First-principles data

r2SCAN+rVV10 gives orthorhombic CsLiNpSe3 [Cmcm] a sizes of spin moments (with spin-orbit coupling, Np) of 2.90 μB and a net spin moment (with spin-orbit coupling) of 2.88 μB per formula unit.